* VSb [P6/mmm]: SevenNet-l3i5 (machine-learned potential) formation enthalpy -0.2 eV atom⁻¹
* SrCaPd2Ga [C2], periodic 1/1 multilayer: r²SCAN formation enthalpy -0.7 eV atom⁻¹
* ZrRu2Si2 [I4/mmm]: HSE06 formation enthalpy -1.0 eV atom⁻¹
* HfTaCr4 [F-43m]: MACE-MPA-0 (machine-learned potential) formation enthalpy -0.1 eV atom⁻¹
* Ti6AgAu [F4_132], periodic 2/2 multilayer: rSCAN (remark: doubtful: it includes the strain energy of another functional's geometry) formation enthalpy -0.2 eV atom⁻¹
* BaCaMg4Sb4 [Cmme], periodic 2/2 multilayer: PET-OMat-S (machine-learned potential) formation enthalpy -0.6 eV atom⁻¹
* Sr2Sb2O4BrCl [Pm], periodic 1/1 multilayer: r²SCAN formation enthalpy -2.3 eV atom⁻¹
* TaAlSi [Pmn2_1], periodic 2/2 multilayer: LAK (remark: doubtful: it includes the strain energy of another functional's geometry) formation enthalpy -0.2 eV atom⁻¹
* CuInSeS [Pm], periodic 2/2 multilayer: PET-MAD-S 1.6 (machine-learned potential) formation enthalpy -0.6 eV atom⁻¹
* Ba2Sr2SbBiO [I4mm], periodic 1/1 multilayer: vdW-DF-cx (remark: doubtful: it includes the strain energy of another functional's geometry) formation enthalpy -1.7 eV atom⁻¹
* NbMoRu2Co2 [P-6m2], periodic 1/1 multilayer: r2SCAN-L (remark: doubtful: it includes the strain energy of another functional's geometry) formation enthalpy -0.1 eV atom⁻¹
* Cs3Cu2I [P4/mmm]: PBEsol+D3(BJ) (remark: doubtful: it includes the strain energy of another functional's geometry) formation enthalpy -0.2 eV atom⁻¹
* Ti4SnSb [P-3m1], 2 + 2 superlattice: SevenNet-0 (machine-learned potential) formation enthalpy -0.4 eV atom⁻¹
* MoWSiGe3 [Amm2], periodic 1/1 multilayer: SCAN (remark: doubtful: it includes the strain energy of another functional's geometry) formation enthalpy -0.1 eV atom⁻¹
* Mo2C [P-3m1]: r²SCAN formation enthalpy -0.1 eV atom⁻¹ [measured: Mo2C (β, hexagonal, P63/mmc): formation enthalpy -46 kJ/mol, or -0.159 eV/atom (298 K)]
* TaNb2Mo3 [Cmmm]: PET-OMat-S (machine-learned potential) formation enthalpy -0.1 eV atom⁻¹
* La2TaNbO8 [Cm], 2 + 2 superlattice: WC (remark: doubtful: it includes the strain energy of another functional's geometry) formation enthalpy -3.3 eV atom⁻¹
* Al2SbAs [Cmmm], periodic 1/1 multilayer: r2SCAN+D4 formation enthalpy -0.3 eV atom⁻¹
* VWB2 [Imm2]: r2SCAN-L (remark: doubtful: it includes the strain energy of another functional's geometry) formation enthalpy 0.1 eV atom⁻¹
* Sr4RhAu [Pmmn], periodic 2/2 multilayer: MS-B86bl (remark: doubtful: it includes the strain energy of another functional's geometry) formation enthalpy -0.3 eV atom⁻¹
* Cr3Si-type Ta3Pt: PBEsol formation enthalpy -0.4 eV atom⁻¹
* CaPdAlGe [R3m]: PET-OMat-S (machine-learned potential) formation enthalpy -0.6 eV atom⁻¹
* Cu3AsSe2S2 [P-42m], periodic 2/2 multilayer: PBEsol formation enthalpy -0.2 eV atom⁻¹
* Zr4CoIr [I422]: optB88-vdW (remark: doubtful: it includes the strain energy of another functional's geometry) formation enthalpy -0.5 eV atom⁻¹
* WV4 [I4/m]: WC (remark: doubtful: it includes the strain energy of another functional's geometry) formation enthalpy 0.0 eV atom⁻¹
* Co2NiPtCu6 [Pm]: HSE06 (remark: doubtful: it includes the strain energy of another functional's geometry) formation enthalpy 0.0 eV atom⁻¹
* Y2Pt4PbGe [P-6m2], 2 + 2 superlattice: SCAN+rVV10 (remark: doubtful: it includes the strain energy of another functional's geometry) formation enthalpy -1.0 eV atom⁻¹
* V2CrAl [P42/mmc]: r²SCAN formation enthalpy -0.1 eV atom⁻¹
* Mn2Co2SiGe [P-6m2], periodic 1/1 multilayer: PBEsol formation enthalpy -0.3 eV atom⁻¹
* AgCu2 [Cmcm]: HSE06 (remark: doubtful: it includes the strain energy of another functional's geometry) formation enthalpy 0.1 eV atom⁻¹
* Ta2Rh2CuAu [P4mm], periodic 1/1 multilayer: r²SCAN formation enthalpy -0.3 eV atom⁻¹
* Hf2TaNbSi2 [Pma2], periodic 1/1 multilayer: TM (remark: doubtful: it includes the strain energy of another functional's geometry) formation enthalpy -0.8 eV atom⁻¹